Computed values

Within r²SCAN shifted to the HSE06 gap, Cr$_{3}$GeNa$_{3}$Se$_{8}$ (R$\bar{3}$m, rhombohedral) is found to have a refractive index n (λ → ∞) of 2.98, a high-frequency dielectric constant of 8.88, an index of refraction n for 589 nm light of 3.68, a long-wavelength Δn of 0.537, a birefringence Δn at 589 nm of 1.043 and a direct absorption edge (α = 1 μm⁻¹) of 0.71 eV.
Within r²SCAN+U, BaCo(SO4)2 (P-1) is found to have a cell volume per atom of 14 Å3/atom.
SbSe$_{4}$Te (P2/m, monoclinic) was studied in r²SCAN+rVV10, where its Sb-5s N(E$_{F}$) per eV per Sb atom equals 0.39, its Sb-5p N(E$_{F}$) per eV per Sb atom equals 0.031, its Te-5s N(E$_{F}$) per eV per Te atom equals 0.033, its Te-5p N(E$_{F}$) per eV per Te atom equals 0.066 and its Se-4p N(E$_{F}$) per eV per Se atom equals 0.43.
AgAuSr (Pnma, orthorhombic) was studied in r2SCAN meta-GGA, where its hyperbolic bandwidth equals 0.00 eV and its interband ε$_{2}$ averaged over 800–2500 nm equals 25.